In2Bi2Te5 [No. 164], Pb incorporated on the In sublattice, 1 out of 8 by MACE-MPA-0 (machine-learned potential) (remark: doubtful: it includes the strain energy of another functional's geometry) => energy of substitution -0.1 eV
ScIrSn [P-62m], (10-10) surface, 6.5 Å film by r2SCAN+D3(BJ) => E_vac − EF 3.9 eV
ZrI2, S substituting for I (site 1 of 2) in a sheet, 1 in 24 by SevenNet-0 (machine-learned potential) => energy of substitution -1.0 eV
cubic perovskite KTaO3, neutral interstitial O, pure-element reservoirs, 40-atom supercell by LDA (remark: doubtful: it includes the strain energy of another functional's geometry) => formation energy 1.3 eV
Ba3SmInS6 [No. 167] by r2SCAN => maximum local spin moment 5.184 Bohr magnetons
Mg6IrZn [No. 139], Sn incorporated on the Zn sublattice, 1 out of 9 by SevenNet-l3i5 (machine-learned potential) (remark: doubtful: it relaxed to a cell whose proportions differ from the given one's by over 8%) => energy of substitution 0.1 eV
Hf2WGa3 [R-3m] by HSE06 => elastic tensor component C33 286.4 GPa, elastic tensor component C44 116.0 GPa, Γ-point frequency of the computational cell's topmost phonon branch 323.3 1/cm, νH 0.249, longitudinal sound speed in the polycrystalline material 4.849 km/s, polycrystalline transverse sound velocity 2.803 km/s
BaLa3 [No. 123], (110) surface, slab thickness = 5.2 Å by vdW-DF-cx => E_vac − EF 1.3 eV
LaY2In6 [P6/mmm], (10-10) surface, 7.4 Å film by LDA (remark: doubtful: it includes the strain energy of another functional's geometry) => γ_surf 1.0 J/m2
La8Rh3Co [No. 166], neutral Co-on-Rh antisite defect, pure-element reservoirs, 24-atom supercell by HSE06 (remark: doubtful: it includes the strain energy of another functional's geometry) => formation energy 2.4 eV
Ti4GeN2 [No. 63], In incorporated on the Ge sublattice, 1 out of 6 by r2SCAN => cell length a 3.177 Å, lattice parameter b 10.27 Å, unit-cell edge length c 10.69 Å, mean dopant-site bond length (CN = 6) 2.667 Å, relative change in mean atomic volume 1.260 %
β-Mn-type Mo3Al2C, Ni incorporated on the Al sublattice, 1 out of 8 by r2SCAN-L (remark: doubtful: it includes the strain energy of another functional's geometry) => energy of substitution -0.6 eV
MgYSc2Zn4 [R-3m] by HSE06 => elastic tensor component C33 109.3 GPa, elastic tensor component C44 34.38 GPa, νH 0.276
Sc2Ge2Se5 [Cm], (010) surface, 8.2 Å film by r2SCAN => γ_surf 0.3 J/m2
La3P2 [No. 166], neutral La vacancy defect (3-fold site), 35 atoms/cell by r2SCAN => mean outward NN displacement Δr around the defect 0.072 Å, maximum host-atom displacement 0.079 Å
KZrTe2, (11-20)-oriented film, about 8 Å thick, orientation given in the ordered crystal's axes, with rubidium in place of the outermost potassium by HSEsol => computed bandgap 0.0 eV
Sc2In3N5 [No. 160], (11-20) surface, slab thickness = 7.0 Å by HSE06 => CBM depth below vacuum 3.2 eV
Gd2CCl [No. 166], (11-20) surface, slab thickness = 7.3 Å by r2SCAN => E_vac − EF 2.5 eV
Ti2GaN [P63/mmc], Pb substituting for Ti, 25% Pb by PBEsol => DOS near EF (about ±0.4 eV) 0.462 states/eV per atom
HfGe3O8 [No. 12], Si incorporated on the Ge sublattice (site 2 of 2), 1 out of 9 by r2SCAN => energy of substitution -2.9 eV
Ni3Fe [Cm], neutral O interstitial, 32-atom cell by PBEsol => DOS near EF (about ±0.4 eV) 1.088 states/eV per atom, spin polarisation near the Fermi level -53.62 %, net spin magnetic moment per cell 35.59 Bohr magnetons, maximum local spin moment 2.686 Bohr magnetons
Mg3WN3 [No. 63], (001) surface, slab thickness = 6.6 Å by vdW-DF-cx => DOS near EF (about ±0.2 eV) 0.246 states/eV per atom
Cu2GeS2Se [No. 44] by LDA (remark: doubtful: it includes the strain energy of another functional's geometry) => E_f -0.3 eV per atom
Ca3Mg4Y2 [No. 164], (0001) surface, slab thickness = 10.2 Å by r2SCAN+SOC (remark: doubtful: it includes the strain energy of another functional's geometry) => γ_surf 0.5 J/m2